DFT results

HSE predicts that Ga on S's site in AgGaS2 in Pna21 (site 4a at 0.1 0.14 0.61) (remark: further charges may be stable) has a (3+/+) defect level above the top of the valence band of 0.54 eV, a (3+/+) defect level below the bottom of the conduction band of 1.85 eV, a (+/0) defect level above the top of the valence band of 1.36 eV, a (+/0) defect level below the bottom of the conduction band of 1.02 eV, a (0/-) defect level above the top of the valence band of 1.99 eV and a (0/-) defect level below the bottom of the conduction band of 0.39 eV.
r2SCAN with HSE06 band edges predicts that the Asᵢ defect in BaMg₅As₄ (barium magnesium arsenide) in P3̄m1, #164 (remark: further charges may be stable) has a (+/-) defect level above the top of the valence band of 0.72 eV and a (+/-) defect level below the bottom of the conduction band of 0.66 eV.
r2SCAN with HSE06 band edges gives the Hfᵢ defect in monoclinic HfO₂ (remark: further charges may be stable) a (+/0) defect level above the top of the valence band of 4.73 eV and a (+/0) defect level below the bottom of the conduction band of 0.96 eV.
HSE predicts that the S_P defect in CoP₂ (cobalt phosphide) in P2₁/c, #14 (Wyckoff position 4e at (0.34, 0.63, 0.13)) has a (+/0) defect level above the top of the valence band of 0.75 eV and a (+/0) defect level below the bottom of the conduction band of 0.02 eV.